crystal	symmetry	case	method	remark	result
cubic Gd4PdGa12	Im-3m	Sn incorporated on the Ga sublattice (9-fold site), 1 in 24	PBEsol	doubtful	substitution energy 0.28 eV
ZrSi2O6	C2/c	(001) surface, 10.2 Å film	SCAN+rVV10	-	theoretical band gap 4.38 eV
hexagonal ScAgGa	P-6m2	-	HSE12s	-	density of states within about 0.4 eV of the Fermi level 0.500 states/eV per atom; shear modulus (Hill average) 52.28 GPa; Young's modulus (Hill average) 131.1 GPa; elastic constant C11 185.9 GPa; elastic constant C12 65.20 GPa; elastic constant C13 47.67 GPa
hexagonal Pd2Sn	P-62m	(10-10) slab, 12.8 Å film	r²SCAN+SOC	doubtful: it includes the strain energy of another functional's geometry	surface energy 1.34 J/m2
tetragonal Ni5CuAl4	P4/mmm	(110) slab, 4.1 Å film	r²SCAN	-	density of states within about 0.2 eV of the Fermi level 0.589 states/eV per atom
tetragonal CsF2	I4/mmm	(001) slab, 10.7 Å film	r²SCAN+SOC	-	surface energy 0.20 J/m2
orthorhombic MgZnSe2	Pmc21	Cl incorporated on the Se sublattice (site 2 of 2), 1 in 16	HSE06	doubtful: it includes the strain energy of another functional's geometry	substitution energy 1.50 eV
orthorhombic Au6Ag2Ge	Cmmm	-	PET-MAD-S 1.6 (machine-learned potential)	-	formation energy 0.06 eV/atom